Computed values

Crystal  System  Functional  Remark  Result
dangling bond of O3≡Si• type near the SiO2/Si0.5Ge0.5(001) interface (Si0.5Ge0.5 strained to Si)  3.6 Å into the amorphous SiO2 from interface 2, total charge 0, reaction: Si• + H2S → Si-SH + H  LC-ωPBE  one path at one site in one model; not checked against measurements  ΔE‡ (forward) 0.28 eV; barrier height for the reverse reaction 0.21 eV; reaction energy (negative = exothermic) 0.07 eV
an O vacancy near the interface of SiO2 on the polar faces of 4H-SiC  3.1 Å into the amorphous SiO2 from interface 1, the Si face, (0001), of 4H-SiC against SiO2, total charge 0, reaction: Si-Si + a free H atom → Si• + H-Si, or a bridge of H  RPBE  one path at one site in one model; the reactants have a lower arrangement; not checked against measurements  ΔE‡ (forward) 0.35 eV; reaction energy (negative = exothermic) -1.37 eV
ordinary Ga–O bond near the interface between the SiO2 film and the polar surfaces of GaN  0.0 Å into the GaN from interface 1, the Ga face, (0001), of GaN against SiO2, total charge 0, reaction: Ga-O + H2O → Ga-OH + H-O  hybrid DFT (HSE06)  one path at one site in one model; not checked against measurements  ΔE‡ (forward) 0.14 eV
V_O near an interface of the Al-doped HfO2/SiO2/Si(001) stack  0.2 Å into the amorphous HfO2 from interface 3, the second interface of SiO2 with HfO2, total charge +1, reaction: H in the O vacancy → the vacancy + H on a nearby anion  hybrid DFT (HSE06)  one path at one site in one model; an end point may not be fully relaxed; more than one step, with one saddle converged; not checked against measurements  ΔE‡ (forward) 2.09 eV
N DB (backed by 2 Si) near the Si(110)/nitrided SiO2 interface  0.3 Å into the amorphous SiO2 from interface 2, total charge 0, reaction: N-H + H′2 → N-H′ + HH′  DFT (r2SCAN)  one path at one site in one model; the same calculation in HSE06 missed its lab check  ΔE‡ (forward) 3.24 eV; barrier height for the reverse reaction 3.24 eV; reaction energy (negative = exothermic) 0.00 eV